## Co in Fm-3m, Br at an interstitial site, ferromagnetic, another low site, Br takes a site of Co and pushes that atom out, Br next to 9 Co, host Co displaced off the lattice sites, 0.48 Å from the nearest ideal Co site
RPBE results
smallest ħω of the three localized Br modes in a rigid host lattice: 16 meV
Br vibrational energy ħω (middle of three modes, frozen host lattice): 18 meV
vibrational quantum hν of Br in a rigid host (stiffest of three modes): 26 meV